Computed values

HfGe2SiO8 (P3), (0001) biaxial strain, ε = +2.4%; CHGNet 0.3.0 (machine-learned potential); E(ε) − E(0) 2.582 meV atom⁻¹; average in-plane normal stress (+ tensile, − compressive) 0.843 GPa
GeSi5 (Pmma), -2.4% [010] uniaxial strain; GFN1-xTB (tight binding); E(ε) − E(0) 5.018 meV atom⁻¹; uniaxial tensile stress (negative in compression) -3.028 GPa